Crystal  System  Method  Remark  C_Q (e²qQ/h) of ¹⁷O [MHz]
amorphous InGaZnO4 (cooled at 3 K/ps)  O atom (bonded to 1 Ga and 2 Zn; 3.44 Å from the defect) at an O vacancy holding two H (charge +2; as one H on metal and a hydroxyl; the missing O was bonded to 2 In and 1 Ga; nearest metals Ga at 1.9 Å, In at 2.0 Å, In at 2.3 Å, Ga at 3.3 Å and Zn at 3.6 Å)  LAK on r²SCAN geometries  such values missed their lab check; a learned potential made the glass  -3.44